Compound; Space group; Functional; Direction-averaged plasma frequency [eV]
PtIr2V3; No. 123; r2SCAN, from the Fermi surface; 5.09